DFT results

According to r2SCAN with HSE06 band edges, chlorine at the oxygen position in orthorhombic BaCa2(CO3)2F2 (Cmcm) (Wyckoff site 8g, x = 0.14, y = 0.63, z = 0.25) has a transition level above valence band (0/-1) of 3.56 eV and a transition level below conduction band (0/-1) of 3.21 eV.